Relaxed structures from a DFT study of La on Al's site in InAl3As4 (P-43m)

They can include metastable forms and reference structures, such as a clean host or a free molecule. Learned potentials proposed many of the starting structures, and made any amorphous part.

A periodic cell (Al35As48In12La, charge +1, atomic moments summing to 0.6 μB), relaxed in r2SCAN:
96
Lattice="5.7807 11.5614 5.7807 5.7807 5.7807 -11.5614 -5.7807 11.5614 -5.7807" pbc="T T T"
As 4.218 13.056 -13.05
As 1.496 15.823 -13.081
As 1.884 21.935 -12.833
In 5.763 11.57 -11.568
In 5.789 5.822 -11.531
Al 2.862 14.442 -11.546
In 0.016 17.232 -11.487
Al 3.018 20.23 -11.501
As 4.144 10.119 -10.15
As 1.447 13.095 -10.052
As 7.277 13.065 -10.061
As 4.275 15.825 -10.073
As 1.509 18.86 -10.087
As -1.563 15.793 -10.004
As 7.284 18.824 -10.042
As 4.332 21.635 -9.999
As 7.283 24.63 -10.044
Al -2.891 11.554 -8.664
Al 2.823 11.574 -8.717
Al 5.776 14.446 -8.678
Al 2.89 17.32 -8.691
Al 5.79 20.202 -8.65
Al 2.884 23.107 -8.652
Al 8.645 23.097 -8.667
Al 5.757 25.996 -8.671
Al -0.026 14.442 -8.636
La 5.619 8.714 -8.116
As 1.486 10.038 -7.294
As 4.251 13.048 -7.323
As -1.522 13.059 -7.275
As 1.498 15.839 -7.299
As 7.273 15.824 -7.291
As 4.247 18.836 -7.302
As 10.037 18.838 -7.282
As 1.487 21.603 -7.291
As 7.246 21.61 -7.288
As 4.25 24.633 -7.278
As 3.803 6.847 -6.943
In -0.015 11.55 -5.78
Al -2.894 14.437 -5.761
Al 2.875 14.438 -5.8
Al 8.674 14.456 -5.797
In 5.752 17.324 -5.8
In 0.014 17.357 -5.787
Al 2.885 20.224 -5.784
Al 8.621 20.222 -5.812
In 5.758 23.121 -5.778
Al 2.711 8.639 -5.673
In 5.784 11.656 -5.738
As -1.509 10.04 -4.272
As 4.279 10.017 -4.337
As 1.503 13.052 -4.293
As -1.482 15.835 -4.291
As 4.248 15.821 -4.295
As 10.049 15.83 -4.284
As 7.255 18.829 -4.284
As 1.515 18.851 -4.272
As 4.265 21.61 -4.276
As 1.39 7.247 -4.176
As -4.241 13.076 -4.242
As 7.304 13.105 -4.229
Al -2.749 17.459 -2.952
Al 2.853 5.765 -2.854
Al 5.773 8.655 -2.9
Al -2.885 11.549 -2.909
Al 2.862 11.519 -2.922
Al 0.011 14.446 -2.896
Al 5.693 14.404 -2.889
Al 8.492 17.174 -2.945
Al 2.877 17.323 -2.894
Al 5.754 20.208 -2.891
Al 0.05 20.286 -2.902
Al -0.072 8.673 -2.832
As 1.481 4.25 -1.479
As 4.264 7.285 -1.519
As 1.497 10.036 -1.508
As 4.215 13.017 -1.515
As -1.495 13.056 -1.521
As 7.158 15.739 -1.472
As 1.497 15.826 -1.501
As 4.245 18.841 -1.508
As -1.428 18.926 -1.508
As 1.51 21.647 -1.476
Al 2.886 8.661 -0.002
In 0.008 11.555 -0.004
In 5.768 11.559 -0.008
Al 2.865 14.426 0.003
Al 8.631 14.422 0.01
In 5.723 17.33 0.014
In 0.009 17.352 -0.003
Al 2.879 20.23 0.008
As 4.275 10.047 1.493
As 7.265 13.044 1.52
As 4.244 15.807 1.514
Al 2.895 11.536 2.892
Al 5.762 14.437 2.898

A periodic cell (Al35As48In12La), relaxed in r2SCAN:
96
Lattice="5.7807 11.5614 5.7807 5.7807 5.7807 -11.5614 -5.7807 11.5614 -5.7807" pbc="T T T"
Al -0.002 14.454 -14.449
As 4.232 13.098 -13.089
As 1.501 15.853 -13.072
In -0.004 11.573 -11.569
Al 2.877 14.467 -11.56
In -0.001 17.297 -11.503
Al 2.972 20.242 -11.505
As 4.008 10.286 -10.29
As 1.446 13.138 -10.07
As 4.285 15.831 -10.062
As 1.519 18.854 -10.059
As -1.537 15.819 -10.025
As 7.294 18.832 -10.044
As 4.314 21.631 -10.017
Al -2.87 11.559 -8.677
Al 2.795 11.633 -8.696
Al 5.784 14.444 -8.672
Al -0.015 14.482 -8.665
Al 2.896 17.328 -8.677
Al 0.004 20.227 -8.673
Al 5.772 20.21 -8.678
Al 2.889 23.119 -8.659
Al 8.658 23.113 -8.681
La 5.68 8.689 -8.627
As 1.509 10.05 -7.287
As -1.468 13.064 -7.322
As 4.267 13.057 -7.303
As 1.511 15.841 -7.286
As 7.284 15.827 -7.282
As 4.267 18.836 -7.293
As 10.041 18.852 -7.283
As 1.504 21.612 -7.283
As 7.229 21.621 -7.34
As 4.263 24.643 -7.287
As 3.974 7.036 -7.051
As 7.538 10.244 -7.111
Al 8.582 20.243 -5.851
In -0.016 5.786 -5.765
Al -2.881 8.665 -5.783
In 0.008 11.565 -5.789
Al -2.82 14.445 -5.822
Al 2.888 14.439 -5.787
Al 8.682 14.461 -5.773
In 0.016 17.349 -5.783
In 5.777 17.335 -5.782
Al 2.902 20.228 -5.784
Al 2.787 8.64 -5.695
In 5.795 11.605 -5.749
As -4.066 12.927 -4.41
As -1.463 10.027 -4.295
As 4.279 10.037 -4.297
As 1.514 13.057 -4.274
As -1.481 15.84 -4.276
As 4.268 15.825 -4.287
As 10.057 15.852 -4.266
As 1.528 18.844 -4.281
As 7.286 18.837 -4.273
As 4.289 21.615 -4.285
As 1.44 7.268 -4.192
As 7.295 13.095 -4.243
Al 2.878 5.769 -2.869
Al -0.025 8.676 -2.861
Al -2.819 11.506 -2.899
Al 2.88 11.525 -2.898
Al 0.015 14.445 -2.887
Al 5.726 14.414 -2.881
Al 8.56 17.239 -2.869
Al 2.894 17.327 -2.892
Al -2.791 17.405 -2.879
Al 5.783 20.226 -2.891
Al 0.048 20.255 -2.909
As 1.498 4.262 -1.488
As 4.277 7.285 -1.51
As 1.506 10.042 -1.492
As 4.235 13.035 -1.506
As -1.494 13.064 -1.506
As 1.508 15.835 -1.498
As 7.193 15.764 -1.48
As 4.272 18.843 -1.515
As -1.444 18.918 -1.505
As 1.533 21.617 -1.52
In 0.005 5.849 -0.053
Al 2.903 8.665 0.007
In 0.012 11.56 0.001
In 5.78 11.564 -0.004
Al 2.88 14.438 0.008
Al 8.652 14.44 0.011
In 0.004 17.352 -0.001
In 0.011 23.108 -0.027
As 1.523 7.282 1.517
As 4.289 10.055 1.502
As 7.281 13.056 1.519
As 4.265 15.825 1.509
As 1.508 18.858 1.506
Al 2.898 11.542 2.896
Al 5.774 14.446 2.896

A periodic cell (Al35As48In12La), relaxed in r2SCAN:
96
Lattice="5.7807 11.5614 5.7807 5.7807 5.7807 -11.5614 -5.7807 11.5614 -5.7807" pbc="T T T"
Al 0 14.453 -14.447
As 4.238 13.09 -13.081
As 1.501 15.852 -13.069
In -0.001 11.571 -11.567
Al 2.882 14.465 -11.56
In -0.007 17.305 -11.509
Al 2.974 20.247 -11.496
As 4.032 10.251 -10.253
As 1.46 13.127 -10.07
As 4.285 15.833 -10.06
As 1.517 18.855 -10.058
As -1.531 15.819 -10.026
As 7.294 18.833 -10.043
As 4.321 21.63 -10.008
Al -2.867 11.557 -8.679
Al 2.804 11.62 -8.689
Al 5.783 14.444 -8.669
Al -0.002 14.478 -8.673
Al 2.894 17.33 -8.676
Al 0.002 20.227 -8.67
Al 5.781 20.211 -8.669
Al 2.891 23.119 -8.655
Al 8.663 23.112 -8.677
La 5.76 8.664 -8.631
As 1.504 10.047 -7.285
As -1.457 13.062 -7.331
As 4.264 13.058 -7.3
As 1.512 15.84 -7.285
As 7.284 15.827 -7.28
As 4.268 18.836 -7.294
As 10.041 18.85 -7.282
As 1.504 21.613 -7.282
As 7.24 21.62 -7.328
As 4.267 24.642 -7.284
As 3.988 7.061 -7.074
As 7.544 10.266 -7.086
In -0.015 5.786 -5.762
Al -2.878 8.66 -5.78
In 0.006 11.563 -5.785
Al -2.811 14.439 -5.833
Al 2.887 14.44 -5.783
Al 8.681 14.46 -5.771
In 0.011 17.344 -5.783
In 5.772 17.332 -5.781
Al 2.901 20.226 -5.786
Al 8.59 20.238 -5.838
Al 2.793 8.644 -5.7
In 5.785 11.615 -5.735
As -4.039 12.888 -4.446
As -1.452 10.013 -4.29
As 4.275 10.039 -4.29
As 1.511 13.058 -4.27
As -1.489 15.836 -4.274
As 4.268 15.823 -4.281
As 10.057 15.85 -4.263
As 1.527 18.838 -4.284
As 7.282 18.833 -4.273
As 4.289 21.612 -4.287
As 1.452 7.263 -4.196
As 7.297 13.098 -4.235
Al 2.881 5.766 -2.866
Al -0.012 8.664 -2.856
Al -2.81 11.492 -2.9
Al 2.879 11.528 -2.893
Al 0.011 14.445 -2.885
Al 5.732 14.419 -2.874
Al 8.564 17.245 -2.868
Al 2.892 17.324 -2.89
Al -2.791 17.409 -2.874
Al 5.781 20.222 -2.891
Al 0.052 20.252 -2.913
As 1.498 4.26 -1.485
As 4.275 7.285 -1.508
As 1.505 10.043 -1.487
As 4.237 13.038 -1.503
As -1.501 13.066 -1.505
As 1.505 15.834 -1.495
As 7.201 15.769 -1.474
As 4.272 18.839 -1.514
As -1.44 18.92 -1.503
As 1.54 21.608 -1.525
In -0.001 5.834 -0.038
Al 2.9 8.664 0.01
In 0.008 11.563 0.003
In 5.779 11.564 -0.002
Al 2.881 14.439 0.01
Al 8.656 14.439 0.014
In 0.004 17.352 0.002
In 0.006 23.09 -0.04
As 1.52 7.28 1.52
As 4.289 10.053 1.504
As 7.282 13.055 1.52
As 4.267 15.824 1.511
As 1.51 18.856 1.51
Al 2.897 11.54 2.896
Al 5.776 14.444 2.897

A periodic cell (Al17As24In6La, charge +1, net moment 1 μB), relaxed in HSE06:
48
Lattice="-5.7807 -5.7807 5.7807 -5.7807 5.7807 5.7807 -5.7807 0 -11.5614" pbc="T T T"
As -7.778 1.031 -6.918
In -5.715 -0.122 -5.75
Al -8.732 -2.95 -5.74
Al -8.885 2.879 -5.693
As -7.317 -1.541 -4.265
As -10.103 -4.279 -4.211
As -10.192 1.465 -4.205
Al -5.792 -2.892 -2.86
Al -2.922 -0.025 -2.92
Al -8.556 0.13 -2.945
Al -11.667 2.884 -2.85
La -11.817 -2.788 -2.292
As -10.051 4.237 -1.57
As -7.295 -4.317 -1.542
As -4.299 -1.502 -1.512
As -13.143 1.47 -1.501
As -7.209 1.583 -1.525
As -9.699 -1.208 -1.295
Al -8.562 -2.911 0.031
In -5.803 -0.006 -0.019
In -0.035 0.021 0.034
In -11.558 0.094 0.034
Al -8.666 2.895 -0.032
As -10.061 -4.269 1.448
As -13.071 -1.548 1.405
As -7.269 -1.485 1.539
As -1.553 -1.523 1.497
As -4.323 1.496 1.511
As -10.049 1.559 1.52
As -7.305 4.277 1.477
Al -11.545 -2.857 2.822
Al -3.102 -0.179 2.839
Al -14.456 -0.02 2.817
Al -5.874 -2.949 2.914
Al -8.68 0.017 2.88
Al -5.831 2.89 2.882
As -10.081 -1.494 4.21
As -7.363 -4.322 4.284
As -4.4 -1.634 4.326
As -7.315 1.517 4.269
As -4.333 4.283 4.269
Al -8.771 -2.909 5.725
In -11.567 -0.027 5.752
In -5.85 -0.024 5.759
Al -8.71 2.881 5.771
As -7.485 -1.446 7.174
As -10.144 1.538 7.262
Al -8.782 0.032 8.618

A periodic cell (Al17As24In6La), relaxed in HSE06:
48
Lattice="-5.7807 -5.7807 5.7807 -5.7807 5.7807 5.7807 -5.7807 0 -11.5614" pbc="T T T"
As -7.296 -1.503 -10.044
As -10.101 -1.58 -7.23
As -7.518 1.273 -7.1
Al -8.595 -2.93 -5.809
In -5.764 -0.065 -5.743
Al -8.757 2.847 -5.742
As -9.852 -4.475 -4.432
As -7.278 -1.536 -4.237
As -10.097 1.48 -4.227
La -11.59 -2.816 -2.868
Al -2.892 -0.017 -2.892
Al -8.567 0.08 -2.875
Al -11.568 2.894 -2.888
Al -5.777 -2.891 -2.849
As -7.279 -4.296 -1.501
As -4.278 -1.498 -1.491
As -13.036 1.481 -1.546
As -7.208 1.574 -1.505
As -10.044 4.272 -1.523
As -9.767 -1.294 -1.29
In -11.542 0.047 0.039
In -5.789 -0.004 0.001
Al -8.662 2.901 -0.013
Al -8.569 -2.889 0.071
As -13.027 -1.571 1.444
As -10.026 -4.296 1.481
As -4.283 1.486 1.504
As -10.051 1.556 1.527
As -7.282 4.287 1.486
As -7.252 -1.477 1.57
Al -11.52 -2.89 2.833
Al -5.788 2.894 2.85
Al -5.829 -2.895 2.944
Al -14.363 -0.08 2.868
Al -2.987 -0.089 2.909
Al -8.67 0.036 2.889
As -10.088 -1.48 4.206
As -4.279 4.244 4.239
As -7.32 -4.298 4.298
As -7.292 1.559 4.251
Al -8.774 -2.89 5.709
In -5.792 0.049 5.73
In -5.789 5.726 5.743
In -11.548 -0.006 5.773
Al -8.679 2.901 5.794
As -7.572 -1.285 7.055
As -10.134 1.572 7.284
Al -8.774 0.078 8.65

A periodic cell (Al17As24In6La, charge -1, net moment 1 μB), relaxed in HSE06:
48
Lattice="-5.7807 -5.7807 5.7807 -5.7807 5.7807 5.7807 -5.7807 0 -11.5614" pbc="T T T"
As -7.633 1.157 -6.976
Al -8.646 -2.93 -5.755
In -11.539 -5.747 -5.737
In -5.743 -0.094 -5.726
Al -8.805 2.849 -5.71
As -9.952 -4.323 -4.262
As -7.286 -1.543 -4.226
As -10.14 1.487 -4.184
Al -5.797 -2.91 -2.854
Al -8.605 0.039 -2.868
Al -2.913 -0.022 -2.906
Al -11.635 2.886 -2.863
La -11.986 -2.793 -2.831
As -7.286 -4.303 -1.488
As -4.29 -1.512 -1.502
As -13.084 1.474 -1.499
As -7.245 1.551 -1.507
As -10.059 4.259 -1.543
As -9.849 -1.443 -1.426
In -11.525 -0.037 -0.029
In -5.788 0 -0.004
Al -8.682 2.897 -0.018
Al -8.595 -2.88 0.052
As -13.073 -1.55 1.44
As -10.047 -4.279 1.486
As -1.525 -1.498 1.503
As -10.09 1.53 1.491
As -4.286 1.498 1.516
As -7.299 4.29 1.469
As -7.284 -1.459 1.552
Al -11.577 -2.883 2.826
Al -5.883 -2.901 2.93
Al -3.007 -0.115 2.905
Al -14.397 -0.047 2.87
Al -8.701 0.041 2.877
Al -5.804 2.914 2.854
As -10.112 -1.504 4.184
As -7.307 1.561 4.232
As -7.335 -4.324 4.293
As -4.354 -1.614 4.32
As -4.297 4.272 4.263
Al -8.777 -2.911 5.693
In -5.765 0.072 5.707
In -11.54 -0.013 5.762
Al -8.684 2.889 5.79
As -7.676 -1.164 6.932
As -10.166 1.591 7.284
Al -8.797 0.11 8.655

A periodic cell (Al17As24In6La, charge +1, net moment 1 μB), relaxed in HSE06 with forces of up to 0.13 eV/Å left:
48
Lattice="-5.7807 -5.7807 5.7807 -5.7807 5.7807 5.7807 -5.7807 0 -11.5614" pbc="T T T"
As -7.72 1.071 -6.964
Al -8.679 -2.932 -5.774
In -5.692 -0.113 -5.764
Al -8.831 2.897 -5.725
As -10.035 -4.294 -4.269
As -7.276 -1.537 -4.275
As -10.141 1.483 -4.236
Al -8.512 0.149 -2.971
Al -2.884 -0.011 -2.937
Al -11.613 2.901 -2.879
La -11.679 -2.813 -2.336
As -7.257 -4.307 -1.557
As -10.01 4.255 -1.585
As -4.259 -1.491 -1.529
As -13.094 1.493 -1.532
As -7.17 1.599 -1.544
As -9.638 -1.164 -1.284
Al -8.514 -2.898 0.022
In -5.763 0.008 -0.038
In -11.535 0.111 0.018
Al -8.629 2.909 -0.048
As -10.022 -4.258 1.427
As -13.02 -1.545 1.394
As -7.224 -1.472 1.529
As -4.284 1.507 1.492
As -10.007 1.567 1.503
As -7.267 4.285 1.465
Al -11.491 -2.845 2.813
Al -3.058 -0.159 2.821
Al -14.406 -0.018 2.795
Al -5.826 -2.94 2.9
Al -8.639 0.029 2.869
Al -11.53 2.896 2.907
Al -5.791 2.895 2.866
As -10.03 -1.482 4.207
As -7.327 -4.306 4.265
As -4.356 -1.613 4.307
As -7.272 1.524 4.26
Al -8.715 -2.893 5.727
In -11.528 -0.016 5.742
In -5.784 -5.759 5.781
In -5.813 -0.024 5.757
Al -8.671 2.891 5.756
As -7.416 -1.458 7.197
As -10.096 1.543 7.251
As -7.295 4.27 7.26
Al -8.731 0.035 8.605
As -10.076 -1.49 10.026

A periodic cell (Al17As24In6La, charge +2), relaxed in HSE06:
48
Lattice="-5.7807 -5.7807 5.7807 -5.7807 5.7807 5.7807 -5.7807 0 -11.5614" pbc="T T T"
In -5.765 -0.001 -11.51
Al -8.663 -0.041 -8.661
As -10.007 -1.594 -7.28
As -7.325 1.466 -7.294
As -10.084 4.232 -7.255
Al -8.635 -2.999 -5.768
In -5.78 -0.02 -5.828
Al -8.714 2.779 -5.785
As -7.25 -1.554 -4.307
As -13.049 4.254 -4.256
As -10.045 -4.271 -4.242
As -10.088 1.416 -4.227
Al -5.783 2.867 -2.957
Al -2.889 -0.055 -2.893
Al -8.514 0.027 -2.922
Al -11.569 2.857 -2.886
Al -5.785 -2.9 -2.849
La -11.609 -2.169 -2.849
As -7.288 -4.318 -1.509
As -4.263 -1.536 -1.496
As -13.039 1.404 -1.547
As -7.221 1.52 -1.476
As -10.064 4.249 -1.534
As -9.601 -1.225 -1.082
In -5.761 -0.04 0.009
Al -8.676 2.894 -0.04
In -11.6 0.025 0.127
Al -8.519 -3.016 0.156
As -10.062 -4.343 1.508
As -13.121 -1.574 1.485
As -10.034 1.547 1.523
As -4.27 1.469 1.514
As -7.292 4.239 1.497
As -7.222 -1.478 1.591
Al -5.8 -2.916 2.947
Al -14.472 -0.021 2.872
Al -8.672 0.011 2.887
Al -5.771 2.879 2.859
As -10.124 -1.491 4.17
As -7.285 -4.346 4.272
As -7.311 1.53 4.272
Al -8.822 -3.012 5.616
In -5.714 0.008 5.661
In -11.57 -0.049 5.76
Al -8.663 2.896 5.823
As -7.74 -1.211 6.846
As -10.135 1.533 7.252
Al -8.838 0.044 8.685

A periodic cell (Al17As24In6La, charge -2), relaxed in HSE06:
48
Lattice="-5.7807 -5.7807 5.7807 -5.7807 5.7807 5.7807 -5.7807 0 -11.5614" pbc="T T T"
As -7.653 1.138 -6.932
In -11.533 -5.691 -5.695
Al -8.641 -2.919 -5.749
In -5.721 -0.098 -5.723
Al -8.804 2.867 -5.709
As -9.935 -4.284 -4.223
As -7.279 -1.535 -4.221
As -10.133 1.496 -4.173
La -12.105 -2.824 -2.887
Al -8.62 0.012 -2.857
Al -2.909 -0.026 -2.922
Al -11.643 2.884 -2.865
As -10.057 4.258 -1.556
As -7.273 -4.298 -1.475
As -9.891 -1.52 -1.486
As -4.281 -1.516 -1.506
As -13.077 1.481 -1.481
As -7.257 1.538 -1.505
In -11.523 -0.096 -0.066
Al -8.595 -2.864 0.047
In -5.777 0.006 -0.006
Al -8.686 2.899 -0.017
As -10.042 -4.268 1.49
As -13.073 -1.55 1.453
As -1.52 -1.498 1.496
As -7.285 -1.445 1.547
As -10.107 1.514 1.467
As -4.274 1.501 1.524
As -7.293 4.289 1.458
Al -11.581 -2.882 2.838
Al -5.89 -2.902 2.922
Al -2.987 -0.112 2.908
Al -14.383 -0.042 2.877
Al -8.715 0.044 2.871
Al -11.572 2.87 2.923
Al -5.8 2.915 2.858
As -10.098 -1.526 4.192
As -7.312 1.558 4.225
As -7.33 -4.334 4.279
As -4.357 -1.618 4.315
As -4.309 4.292 4.279
Al -8.736 -2.932 5.708
In -5.744 0.091 5.705
In -11.515 -0.012 5.76
Al -8.678 2.873 5.794
As -7.706 -1.101 6.894
As -10.162 1.595 7.298
Al -8.783 0.123 8.679

A periodic cell (Al17As24In6La, charge +1, net moment 1 μB), relaxed in DD-RSH-CAM:
48
Lattice="-5.7807 -5.7807 5.7807 -5.7807 5.7807 5.7807 -5.7807 0 -11.5614" pbc="T T T"
In -5.815 0.024 -11.525
As -7.782 1.031 -6.92
In -5.714 -0.12 -5.756
Al -8.734 -2.95 -5.737
Al -8.886 2.877 -5.695
As -7.316 -1.543 -4.266
As -10.107 -4.271 -4.201
As -10.194 1.469 -4.202
Al -8.553 0.133 -2.951
Al -5.792 -2.893 -2.86
Al -2.924 -0.026 -2.921
Al -11.67 2.885 -2.848
La -11.82 -2.779 -2.284
As -10.048 4.234 -1.574
As -7.295 -4.32 -1.544
As -4.297 -1.505 -1.513
As -13.148 1.471 -1.501
As -7.209 1.585 -1.528
As -9.687 -1.202 -1.291
Al -8.56 -2.916 0.031
In -5.804 -0.006 -0.02
In -11.56 0.094 0.034
Al -8.666 2.895 -0.034
As -10.06 -4.268 1.449
As -13.073 -1.55 1.403
As -7.271 -1.487 1.54
As -1.553 -1.523 1.498
As -4.323 1.497 1.513
As -10.046 1.56 1.521
As -7.307 4.275 1.478
Al -11.545 -2.855 2.819
Al -3.102 -0.179 2.838
Al -14.457 -0.021 2.814
Al -5.877 -2.952 2.915
Al -8.679 0.018 2.88
Al -5.831 2.892 2.882
As -10.078 -1.495 4.207
As -7.366 -4.324 4.284
As -4.399 -1.639 4.323
As -7.314 1.518 4.269
As -4.332 4.283 4.268
Al -8.772 -2.912 5.724
In -11.565 -0.028 5.753
In -5.845 -0.027 5.76
Al -8.709 2.881 5.771
As -7.486 -1.45 7.175
As -10.143 1.54 7.264
Al -8.783 0.031 8.617

A periodic cell (Al17As24In6La), relaxed in DD-RSH-CAM with forces of up to 0.13 eV/Å left:
48
Lattice="-5.7807 -5.7807 5.7807 -5.7807 5.7807 5.7807 -5.7807 0 -11.5614" pbc="T T T"
As -7.296 -1.504 -10.043
As -10.098 -1.583 -7.23
As -7.515 1.281 -7.11
Al -8.595 -2.93 -5.807
In -5.763 -0.063 -5.745
Al -8.755 2.848 -5.743
As -9.857 -4.465 -4.422
As -7.278 -1.54 -4.235
As -10.096 1.484 -4.225
La -11.586 -2.815 -2.867
Al -2.892 -0.018 -2.891
Al -8.568 0.079 -2.878
Al -11.568 2.895 -2.888
Al -5.776 -2.891 -2.846
As -7.282 -4.295 -1.503
As -4.275 -1.5 -1.489
As -13.037 1.483 -1.548
As -7.21 1.576 -1.51
As -10.042 4.271 -1.525
As -9.771 -1.3 -1.301
In -11.544 0.046 0.038
In -5.792 -0.004 0.002
Al -8.663 2.899 -0.014
Al -8.572 -2.889 0.068
As -13.029 -1.574 1.446
As -10.022 -4.295 1.481
As -4.28 1.487 1.506
As -10.052 1.559 1.529
As -7.286 4.286 1.485
As -7.256 -1.482 1.573
Al -11.518 -2.891 2.83
Al -5.789 2.895 2.846
Al -5.83 -2.895 2.947
Al -14.365 -0.079 2.868
Al -2.986 -0.089 2.909
Al -8.67 0.037 2.889
As -10.083 -1.484 4.202
As -7.291 1.562 4.249
As -4.279 4.239 4.237
As -7.323 -4.296 4.298
Al -8.773 -2.89 5.712
In -5.791 0.048 5.732
In -5.789 5.729 5.745
In -11.546 -0.006 5.772
Al -8.678 2.9 5.795
As -7.569 -1.292 7.066
As -10.132 1.574 7.289
Al -8.774 0.077 8.654

A periodic cell (Al17As24In6La, charge -1, net moment 1 μB), relaxed in DD-RSH-CAM:
48
Lattice="-5.7807 -5.7807 5.7807 -5.7807 5.7807 5.7807 -5.7807 0 -11.5614" pbc="T T T"
As -7.638 1.155 -6.975
Al -8.646 -2.932 -5.753
In -11.535 -5.746 -5.736
In -5.738 -0.092 -5.729
Al -8.807 2.849 -5.711
As -9.954 -4.317 -4.253
As -7.285 -1.543 -4.226
As -10.14 1.489 -4.179
Al -5.799 -2.91 -2.853
Al -8.602 0.04 -2.87
Al -2.914 -0.023 -2.906
Al -11.637 2.886 -2.861
La -11.992 -2.788 -2.827
As -7.288 -4.303 -1.488
As -4.288 -1.515 -1.504
As -13.086 1.473 -1.498
As -7.245 1.553 -1.508
As -10.056 4.257 -1.547
As -9.845 -1.447 -1.431
In -11.521 -0.037 -0.03
In -5.788 -0.002 -0.005
Al -8.683 2.898 -0.018
Al -8.593 -2.88 0.052
As -13.075 -1.551 1.437
As -10.044 -4.277 1.487
As -1.525 -1.498 1.503
As -10.089 1.533 1.493
As -4.285 1.499 1.518
As -7.301 4.29 1.47
As -7.286 -1.459 1.554
Al -11.579 -2.882 2.823
Al -5.886 -2.901 2.932
Al -3.009 -0.117 2.903
Al -14.396 -0.047 2.869
Al -8.701 0.042 2.878
Al -5.805 2.915 2.853
As -10.111 -1.507 4.181
As -7.306 1.561 4.233
As -7.336 -4.326 4.294
As -4.352 -1.62 4.318
As -4.297 4.271 4.261
Al -8.778 -2.913 5.692
In -5.76 0.071 5.707
In -11.537 -0.014 5.762
Al -8.683 2.889 5.79
As -7.68 -1.162 6.929
As -10.166 1.594 7.286
Al -8.798 0.111 8.656

A periodic cell (Al17As24In6La, charge +1, net moment 1 μB), relaxed in DD-RSH-CAM with forces of up to 0.12 eV/Å left:
48
Lattice="-5.7807 -5.7807 5.7807 -5.7807 5.7807 5.7807 -5.7807 0 -11.5614" pbc="T T T"
As -7.729 1.064 -6.961
Al -8.678 -2.931 -5.774
In -5.691 -0.111 -5.767
Al -8.832 2.896 -5.727
As -10.033 -4.292 -4.266
As -7.275 -1.538 -4.275
As -10.142 1.486 -4.234
Al -8.507 0.153 -2.976
Al -2.886 -0.012 -2.938
Al -11.615 2.902 -2.877
La -11.681 -2.81 -2.329
As -7.257 -4.308 -1.558
As -10.009 4.255 -1.587
As -4.258 -1.493 -1.529
As -13.097 1.493 -1.533
As -7.169 1.601 -1.544
As -9.623 -1.154 -1.278
Al -8.511 -2.901 0.023
In -5.764 0.008 -0.038
In -11.538 0.11 0.017
Al -8.629 2.91 -0.049
As -10.022 -4.257 1.427
As -13.021 -1.547 1.392
As -7.224 -1.472 1.53
As -4.284 1.507 1.493
As -10.005 1.567 1.503
As -7.268 4.285 1.467
Al -11.49 -2.844 2.812
Al -3.06 -0.162 2.819
Al -14.404 -0.02 2.795
Al -5.827 -2.942 2.901
Al -8.638 0.03 2.869
Al -11.53 2.895 2.906
Al -5.79 2.895 2.866
As -10.029 -1.482 4.205
As -7.329 -4.307 4.265
As -4.357 -1.617 4.305
As -7.271 1.524 4.261
Al -8.719 -2.896 5.724
In -11.527 -0.016 5.742
In -5.784 -5.757 5.782
In -5.809 -0.023 5.757
Al -8.67 2.891 5.755
As -7.421 -1.458 7.194
As -10.096 1.545 7.251
As -7.295 4.27 7.259
Al -8.733 0.035 8.605
As -10.076 -1.489 10.026

A periodic cell (Al17As24In6La, charge +2), relaxed in DD-RSH-CAM:
48
Lattice="-5.7807 -5.7807 5.7807 -5.7807 5.7807 5.7807 -5.7807 0 -11.5614" pbc="T T T"
In -5.765 0.002 -11.507
Al -8.663 -0.041 -8.662
As -10.001 -1.597 -7.281
As -7.325 1.472 -7.3
As -10.084 4.231 -7.255
Al -8.633 -3.001 -5.767
In -5.78 -0.018 -5.831
Al -8.716 2.777 -5.786
As -7.249 -1.555 -4.308
As -13.051 4.253 -4.255
As -10.046 -4.264 -4.235
As -10.087 1.416 -4.224
Al -5.784 2.868 -2.959
Al -2.889 -0.057 -2.893
Al -8.514 0.025 -2.923
Al -11.569 2.856 -2.886
Al -5.785 -2.9 -2.85
La -11.609 -2.156 -2.849
As -7.289 -4.317 -1.511
As -4.261 -1.54 -1.497
As -13.041 1.403 -1.549
As -7.222 1.522 -1.479
As -10.062 4.247 -1.536
As -9.594 -1.225 -1.078
In -5.762 -0.041 0.009
Al -8.676 2.893 -0.042
In -11.601 0.023 0.129
Al -8.517 -3.018 0.159
As -10.061 -4.342 1.51
As -13.127 -1.577 1.486
As -10.031 1.549 1.523
As -4.269 1.47 1.516
As -7.294 4.236 1.498
As -7.223 -1.48 1.595
Al -5.799 -2.915 2.95
Al -14.473 -0.02 2.873
Al -8.672 0.011 2.887
Al -5.771 2.879 2.86
As -10.123 -1.494 4.166
As -7.286 -4.346 4.27
As -7.313 1.531 4.272
Al -8.825 -3.015 5.613
In -5.712 0.006 5.66
In -11.569 -0.05 5.761
Al -8.663 2.896 5.824
As -7.748 -1.21 6.842
As -10.134 1.536 7.254
Al -8.838 0.042 8.686

A periodic cell (Al17As24In6La, charge -2), relaxed in DD-RSH-CAM:
48
Lattice="-5.7807 -5.7807 5.7807 -5.7807 5.7807 5.7807 -5.7807 0 -11.5614" pbc="T T T"
As -7.659 1.135 -6.931
In -11.527 -5.691 -5.694
Al -8.641 -2.92 -5.746
In -5.717 -0.095 -5.725
Al -8.807 2.867 -5.708
As -9.936 -4.277 -4.214
As -7.278 -1.535 -4.223
As -10.132 1.499 -4.168
Al -5.793 -2.911 -2.857
La -12.115 -2.82 -2.884
Al -8.617 0.012 -2.858
Al -2.91 -0.028 -2.922
Al -11.645 2.884 -2.864
As -10.054 4.257 -1.56
As -7.274 -4.299 -1.475
As -9.889 -1.526 -1.493
As -4.279 -1.52 -1.508
As -13.079 1.48 -1.48
As -7.258 1.54 -1.505
In -11.518 -0.095 -0.068
Al -8.593 -2.863 0.046
In -5.774 0.005 -0.007
Al -8.687 2.9 -0.017
As -13.075 -1.55 1.45
As -10.038 -4.264 1.491
As -1.52 -1.497 1.496
As -7.287 -1.443 1.549
As -10.106 1.518 1.47
As -4.272 1.502 1.527
As -7.295 4.288 1.459
Al -11.583 -2.882 2.836
Al -5.894 -2.902 2.923
Al -2.99 -0.115 2.907
Al -14.381 -0.041 2.876
Al -8.716 0.045 2.872
Al -5.802 2.915 2.857
As -10.098 -1.529 4.188
As -7.31 1.558 4.226
As -7.331 -4.336 4.281
As -4.355 -1.625 4.314
As -4.308 4.29 4.276
Al -8.739 -2.933 5.706
In -5.738 0.089 5.706
In -11.512 -0.014 5.761
Al -8.677 2.873 5.794
As -7.713 -1.098 6.889
As -10.162 1.599 7.301
Al -8.784 0.123 8.68
